Computed values

| compound | space group | case | functional | remark | result |
|---|---|---|---|---|---|
| InGa$_3$Al$_2$N$_6$ | #8 | - | PBE | - | calculated E$_g$ (direct) 1.680 eV |
| ordered AlP$_{0.5}$As$_{0.5}$ | #156 | +2% biaxial strain parallel to (0001), zero out-of-plane strain | LDA | without LO-TO splitting | ω$_{max}$(Γ) 449 1/cm |